We ran LAK on r2SCAN geometries on an O atom (bonded to 1 In, 2 Ga and 1 Zn; 3.00 Å from the defect) at interstitial H (charge +1; as a hydroxyl; nearest metals Ga at 2.5 Å, Ga at 2.5 Å, In at 2.7 Å, In at 2.7 Å and In at 3.0 Å) in amorphous phase of InGaZnO₄ (3 K/ps quench) (remark: such values missed their lab check; a learned potential made the glass) and found that its quadrupole coupling C_Q of ¹⁷O is 3.20 MHz.